Computed values

Ni3CuO4 (I4/mmm, tetragonal) by r²SCAN+U -> largest atomic moment 1.66 μB, magnetisation 0.00 T, lead of parallel spins over the best other order -92 meV per magnetic atom
MoTiHfO7 (Cmcm, orthorhombic) by HSE06 -> calculated band gap 1.41 eV
Co7TaTiHf5CaSb8 (R3m, rhombohedral) by PBEsol -> formation energy -0.70 eV per atom
ordered CdTe0.75Se0.25 (P-43m, cubic) by G0W0 from r²SCAN (with r²SCAN's spin-orbit coupling added) -> calculated least direct gap by G0W0 with spin-orbit coupling 1.39 eV, calculated excess of the least direct gap over the band gap by G0W0 with spin-orbit coupling 0.00 eV
Zn2BeSiAsPSe2 (Pmm2, orthorhombic) by HSE06 -> calculated band gap 1.39 eV
VK3O4(011) (Pnma, orthorhombic) by r²SCAN+U -> surface energy 0.32 J/m²
CuInHfSe3 (Cmcm) by r²SCAN+rVV10 -> calculated band gap 0.56 eV
2H-WSeS, temperature: 300 by Boltzmann equation in r²SCAN+rVV10 -> mean lattice thermal conductivity in r2SCAN with dispersion forces at 300 K 59.5 W/(m K), lattice thermal conductivity in its worst direction at 300 K by the Boltzmann equation in r2SCAN 3.24 W/(m K), ratio of the best direction's lattice thermal conductivity to the worst's at 300 K by the Boltzmann equation in r2SCAN 27.01, mean width of the phonons, as a share of their frequency, at 300 K by the Boltzmann equation in r2SCAN 0.17 %, share of the lattice thermal conductivity that is tunnelling between modes at 300 K by the Boltzmann equation in r2SCAN 0.02 %
CaBeO2 (I-42d) by DD-RSH-CAM -> calculated band gap 8.28 eV
Hf3TiRu4 (Im-3m) by r2SCAN -> bulk modulus 212 GPa
MgSb2 (I4_122, tetragonal), temperature: 300 by r²SCAN+rVV10 -> lattice thermal conductivity in its best direction at 300 K by the Boltzmann equation in r2SCAN 4.20 W/(m K), mean lattice thermal conductivity with one isotope of each element at 300 K by the Boltzmann equation in r2SCAN 3.47 W/(m K), share of the heat-carrying phonons' scattering that is by four-phonon collisions at 300 K by the Boltzmann equation in r2SCAN 11.7 %, free path beyond which half of the heat is carried at 300 K by the Boltzmann equation in r2SCAN 51.6 nm, lattice thermal conductivity along a at 300 K by the Boltzmann equation in r2SCAN 3.05 W/(m K), lattice thermal conductivity along b at 300 K by the Boltzmann equation in r2SCAN 3.05 W/(m K)
PtMgLa (P-62m, hexagonal) by r2SCAN -> mean ε2 of the transitions between bands from 800 to 2500 nm 38.1, mean absorption of a small sphere in water from 700 to 1350 nm 5.9 μm² per μm³, mean absorption of a small sphere in water from 400 to 700 nm 24.8 μm² per μm³
Sc4Ca6Li2O11 (P-3m1, trigonal) by r2SCAN -> density 3.39 g/cm³, energy above competing phases 82 meV/atom, cohesive energy 5.75 eV/atom, states at Fermi level 0.20 per eV per atom
Mg2Bi4NaO4F9 (Cc, monoclinic) by HSE06 -> formation energy -2.45 eV per atom
TiBi8F6 (Pmmn, orthorhombic) by r2SCAN -> density 7.44 g/cm³, cohesive energy 3.50 eV/atom
CuTiO3 (Cc) by HSE06, on the structure from r²SCAN+U, of the electrons alone, at long wavelengths -> refractive index 2.336, birefringence 0.233